Simulation summary

When SnGe$_2$S$_3$ (No. 139) (on the lattice of SnGe2Se3) is calculated with PBEsol, the lowest zone-center optical phonon frequency (negative if imaginary) is -134.0 cm^-1.

We ran PBEsol on ScAlO$_3$ (No. 12) and found that its min. O–1NN distance is 1.765 Å and its longest O bond length in the first coordination shell is 1.796 Å.

We ran PBE on Hf2N2O (Cm) and found that its harmonic mean of the directional hole effective masses is 1.278 m0.

We ran HSE06@PBE on ordered Ba$_{0.5}$Ca$_{0.5}$WO$_4$ (No. 82) (-0.5% biaxial strain in the (001) plane) and found that its calculated E$_g$ is 6.11 eV.

We ran TPSS on SnS$_2$O$_6$ (No. 205) and found that its calculated minimum vertical band gap is 2.167 eV.

We ran r2SCAN on beta′-TaRu and found that its density of states N(E) averaged over approximately E$_F$ ± 0.2 eV is 0.985 states/eV per atom and its average electron speed at the Fermi level is 4.969 10⁵ m/s.

When ordered IrGe$_{0.4}$Si$_{0.6}$ (No. 123) is calculated with SevenNet-0 (machine-learned potential), the E$_{form}$ is -0.39 eV/atom.

When ordered In$_{0.5}$Ga$_{0.5}$Sb$_{0.75}$As$_{0.25}$ (No. 25) is calculated with PBEsol, the atomic volume is 29.9 A^3/atom.